Ag$_{4}$CdGe$_{2}$S$_{7}$ (Cc, monoclinic), (100) slab / r2SCAN / surface energy per unit area: 0.37 J m⁻²
DyFe4Si2 (Pnnm) / r2SCAN (remark: 4f moments left out) / highest magnetic moment on any atom: 2.57 μ_B / μ_0M_s: 1.08 T / magnitude of the spin polarisation P at the Fermi energy: 26 % / min(E$_{non}$-FM) − E$_{FM}$: 5 meV per magnetic atom
Ti$_{2}$VO$_{4}$ (Fdd2, orthorhombic) / HSE06 / highest magnetic moment on any atom: 2.00 μ_B / μ_0M_s: 0.16 T / min(E$_{non}$-FM) − E$_{FM}$: 9 meV per magnetic atom
Bi$_{12}$SnO$_{20}$ (I23, cubic) / G0W0 from HSE06 / min. E$_{g}$^dir (G0W0, HSE06 start): 4.47 eV / smallest vertical gap relative to the band gap E$_{g}$, both from HSE06-based G₀W₀: 0.42 eV